Calculated properties

Calculations on Tl3Cu8S7 (Pmm2, No. 25) with r2SCAN yield an atomic volume of 18.7 Å^3/atom.

With r2SCAN, we obtain for BaIrSnF (P4/nmm, No. 129) a magnetization M of 0.00 μ_B/atom.